{"formula": "scandium-doped R3m InGaZnO₄ with a dopant concentration of 3.1×10²¹ cm⁻³ (25% of the zinc sites)", "case": "crystalline, Ga and Zn in distinct layers, ordered neutral dopants, lattice constants fixed at pristine r2SCAN values, SOC neglected", "xc": "TASK on r²SCAN geometries", "remark": "not checked against measurements", "scattering potential of the dopant for conduction electrons (product of cell volume and r.m.s. matrix element, wave vector change 1.12 Å⁻¹, 2.69 eV from the band edge) [eV Å³]": 14}
{"formula": "reaction Ni(EtCp)2(g) + 2 SiH3CH3(g) → NiSi2(s) + 2 cyclo[C(CCH2)CHCHCHCH](g) + 6 H2(g) + 2 CH3(g)", "xc": "ωB97M-V with measured sublimation enthalpies and rev-vdW-DF2's formation energy of the solid", "remark": "this method missed its lab check", "ΔrH(298 K) [eV]": 8.12}
{"formula": "amorphous 2:3:1 indium-gallium-zinc oxide", "case": "O atom (neighbours Ga at 1.83 Å (which has 4 O), Ga at 1.86 Å (5 O), Zn at 2.24 Å (4 O)), sample 2, generated by quenching, no defect introduced", "xc": "r²SCAN ΔSCF", "remark": "not checked against measurements; a learned potential made the glass", "O 1s XPS binding energy shift vs. the mean over O atoms in the defect-free film [eV]": -0.45}
{"formula": "gaseous CF3CF(O)CF3", "xc": "ωB97M-V//ωB97X-D3(BJ)", "remark": "not checked against measurements", "EA_ad [eV]": 4.26}
{"formula": "aminated monoclinic HfO₂(001) slab (bridging NH₂: 3.8 nm⁻², bridging OH: 3.8 nm⁻²) with 5.7 HF nm⁻² adsorbed", "case": "lateral cell area of 1.05 nm²", "xc": "r²SCAN+rVV10", "remark": "a rebuilt layer, which a real surface needn't reach; the starting surface has a lower form", "back-bond scission count per cell": 8}
{"formula": "a-Al₂O₃ with an OH site density of 7.2 sites/nm²", "case": "reaction O-H* + SiMe2(nOct)(NMe2) → O-SiMe2(nOct)* + HNMe2 (SiMe2(nOct)(NMe2) = (dimethylamino)dimethyl(octyl)silane), surface cell area 2.22 nm², p = 10 Pa", "xc": "transition-state theory on rev-vdW-DF2//r²SCAN+rVV10", "remark": "not checked against measurements; one patch of a glass that a learned potential made; the slab has a lower form", "Ea for desorption of the gaseous product (Arrhenius, 250 °C) [eV]": 0.36, "log10 k in s⁻¹ for the product desorption step at 250 °C": 12.7}
{"formula": "InP (F-43m) with Cd on 3.12% of the In sites (6.1×10²⁰ cm⁻³)", "case": "periodic array of neutral dopants, at the undoped r2SCAN+rVV10 lattice, no spin-orbit coupling", "xc": "TASK on r²SCAN geometries", "remark": "not checked against measurements", "E_VBM − EF [eV]": 0.174, "energy difference between the conduction band edge and the Fermi level (Ec − EF) [eV]": 1.963}
{"formula": "gaseous RuH(PF3)⁻", "case": "anion of: hydrido(trifluorophosphine)ruthenium", "xc": "ωB97M-V//ωB97X-D3(BJ)", "ground-state spin multiplicity (2S + 1)": 3}
{"formula": "cyclo[CH2CH2CH2CHCH] adsorbed on N-terminated ε-TaN(10-11)", "xc": "rev-vdW-DF2", "ZPE change on adsorption [eV]": 0, "q_Bader(ads) [e]": -0.82, "adsorbate-induced work function change, one adsorbate per 1.12 nm² [eV]": -0.51, "top harmonic vibrational frequency of the adsorbed species [cm-1]": 3009}
{"formula": "amorphous In-Zn-O with In:Zn = 1:1", "case": "13 O atoms (those within 4 Å of the defect) at interstitial H (charge -1; as H on metal; nearest metals In at 1.8 Å, Zn at 1.9 Å, In at 2.5 Å, In at 2.8 Å and Zn at 2.8 Å)", "xc": "r²SCAN", "remark": "not checked against measurements; a learned potential made the glass; usually not the lowest form at this charge; without the cell's charged background, about 0.2 eV higher per unit of positive charge", "average initial-state O 1s BE shift vs. the same atoms in the defect-free cell [eV]": -0.09}
{"formula": "(10-14)-oriented CoCl₂ surface", "case": "reaction Co* + PEt3(g) → Co(PEt3)* at a top Co atom (originally bonded to 5 Cl), lateral cell area of 1.49 nm²", "xc": "rev-vdW-DF2//r²SCAN+rVV10", "remark": "not checked against measurements; another spin state is close in energy; its electronic state is in doubt", "energy of reaction for ligand uptake [eV]": -1.59}
{"formula": "monoclinic Hf₀.₅Zr₀.₅O₂ (P21/c) alloyed with Ge at 6.25% of the metal sites", "case": "in-plane lattice fixed to the polar phase's (111) plane at 0% biaxial strain, most stable orientation of this phase, one Hf₁₅Zr₁₅Ge₂O₆₄ special quasirandom structure", "xc": "PBEsol", "remark": "not checked against measurements; the monoclinic phase is strongly distorted", "εr^S (static, mean)": 26.7, "static out-of-plane κ at fixed strain, long axis ≈55° and twofold axis ≈55° from the film normal, normal within its acute angle": 22.8, "orientationally averaged ε∞": 5.11, "lowest principal clamped static permittivity ε^S": 17.5, "middle eigenvalue of the static dielectric tensor at fixed strain": 24.8, "largest principal static εr at constant strain": 37.7}
{"formula": "gaseous CHI3⁺", "case": "doublet, rearranged, cation of: triiodomethane", "xc": "ωB97X-D3(BJ)", "r(C-H) [angstrom]": 1.084, "shortest C–I interatomic distance [angstrom]": 2.075}
{"formula": "gaseous Ti(OMe)4(OH2)⁻", "case": "doublet, in loosely held pieces, anion of: aquatetramethoxotitanium", "xc": "ωB97X-D3(BJ)", "ZPVE [eV]": 5.144}
{"formula": "Σ9 (221)[1-10] symmetric tilt grain boundary in bcc Ta", "xc": "r²SCAN", "minimum Ta-Ta internuclear distance [angstrom]": 2.57}
{"formula": "amorphous SiO₂ with a surface OH concentration of 4.1 × 10¹⁴ cm⁻²", "case": "etch step (*O)2SiF(OH) + HF(g) → (*O)2SiF2 + H2O(g) (HF replacing OH), initial bond lengths at one Si site: Si–F 1.59 Å, Si–O 1.59, 1.61, 1.63 Å, cell area 1.45 nm²", "xc": "r²SCAN+rVV10", "remark": "one patch of a glass that a learned potential made; one site of one small amorphous model; the reference surface relaxed to a lower form; the surface is metastable, as it has a lower form", "bond distance of the new Si–F bond in the final state [angstrom]": 1.58}
{"formula": "tetragonal P42/nmc ZrO₂ with Al and Ta substituting 6.25% and 6.25% of the cations, respectively", "case": "zero external stress, random alloy modelled by one Zr₂₈Al₂Ta₂O₆₄ SQS", "xc": "HSE06 on r²SCAN+rVV10 geometries", "remark": "the same calculation in r2SCAN+rVV10 missed its lab check", "energy relative to the polar orthorhombic Pca2_1 phase [meV per formula unit]": -0.5}
{"formula": "monoclinic ZrO₂", "case": "Si atom occupying a Zr lattice site (SiZr), charge 0, C1 symmetry, local vibrational mode: the 3rd highest of 3", "xc": "r²SCAN", "remark": "its lab check passed, but had no case like this; the structure may be metastable in r2SCAN; may lie within the host's longitudinal optical band", "harmonic vibrational wavenumber [cm-1]": 835, "wavenumber ν̃ in the harmonic approximation (Si-30 replacing Si-28 on the defect's Si site) [cm-1]": 825}
{"formula": "free-standing Hf₀.₅Zr₀.₅O₂ slab (parent phase: polar orthorhombic Pca21, orientation: (001), cation layers: 6)", "case": "polar axis along c, alternating Hf and Zr planes, 2 H₂O adsorbed on each surface and 1 H⁺ transferred from the positive to the negative surface per 26 Å² cell", "xc": "HSE06 on r²SCAN+rVV10 geometries", "remark": "not checked against measurements; sensitive to the arrangement of H; the k-mesh can miss a band edge", "depth of the bulk conduction band minimum below the vacuum level of the positive polar face [eV]": 1.07, "depth of the bulk conduction band minimum below the vacuum level of the negative polar face [eV]": 0.41}
{"formula": "hydrogenated amorphous silicon nitride (SiN:H) with 20% H (modelled as Si44N62H26)", "case": "reaction Si-N + NH3 → Si-NH2 + H-N of one molecule with one Si-N bond, at one 1.78 Å bond picked for a low transition state, with the attacked Si bonded to 1 H and 3 N, and the leaving N to 3 Si at angles of 107° and 120° to the bond, at the transition state", "xc": "r²SCAN+rVV10", "remark": "the glass is a bond-switching model", "leaving-group distance d(Si–N_lg) at the attacked Si [angstrom]": 2.45, "distance of the molecule's nitrogen atom from the attacked silicon atom [angstrom]": 1.91, "interatomic distance between the reacting molecule's N and the migrating H [angstrom]": 1.02, "distance between the leaving-group nitrogen and the transferring hydrogen [angstrom]": 2.35}
{"formula": "amorphous 2:2:1 indium-gallium-zinc oxide", "case": "O atom (bonded to 2 Ga and 1 Zn; 2.74 Å from the defect) at interstitial H (charge -1; as H on metal; nearest metals Ga at 1.7 Å, Zn at 1.8 Å, Zn at 2.7 Å, Ga at 3.0 Å and Ga at 3.1 Å)", "xc": "r²SCAN", "remark": "not checked against measurements; a learned potential made the glass; usually not the lowest form at this charge; without the cell's charged background, about 0.2 eV higher per unit of positive charge; with the core hole its sign may differ", "O 1s binding energy shift in the initial-state approximation, relative to the O mean in the pristine film [eV]": 0.01, "O 1s binding energy shift without final-state effects, relative to the same atom in the absence of the defect [eV]": 0.01}
{"formula": "Ag at the coincidence interface of Cu(111) with Ru(0001)", "case": "one solute atom per 0.72 nm², matched at 13:12 surface cells, rotated by 16.1°, Ru strained by -2.7% and -2.7%", "xc": "RPBE", "remark": "the same calculation in r2SCAN missed its lab check; an idealized interface, with no sites tried inside the Ru; the conductor would break within itself first", "Rice-Wang strengthening energy per solute atom (positive = strengthening, negative = embrittling), solute remaining on the Cu surface [eV]": -0.42}
{"formula": "Lu3BC3", "sg": "Cmcm", "case": "r2SCAN structure, axes a < b < c", "xc": "HSE06 + Boltzmann transport with a constant mean free path", "remark": "not checked against measurements", "transverse orbital magnetoresistance Δρ/ρ at Bλ = 100 T nm (averaged over three axes) [%]": 1.6, "transverse orbital magnetoresistance Δρ/ρ at Bλ = 1000 T nm (averaged over three axes) [%]": 55, "longitudinal orbital MR (three-axis average, field × mean free path = 100 T nm) [%]": 0.14, "longitudinal orbital MR (three-axis average, field × mean free path = 1000 T nm) [%]": 1.8}
{"formula": "gas-phase reaction HfCp2Cl2 + SiH3OH → Hf(OSiH3)Cp2Cl + HCl", "case": "second reactant: a molecular model of a lone silanol, in its smallest model; surface modeled: silica", "xc": "transition-state theory with Eckart tunneling on PBE0-D3(BJ)//ωB97X-D3(BJ)", "remark": "not checked against measurements", "log10(k∞/cm³ molecule⁻¹ s⁻¹) at 100 °C": -16.0, "log10(k∞/cm³ molecule⁻¹ s⁻¹) at 200 °C": -15.8, "log10(k∞/cm³ molecule⁻¹ s⁻¹) at 300 °C": -15.7, "log10(k∞/cm³ molecule⁻¹ s⁻¹) at 400 °C": -15.6}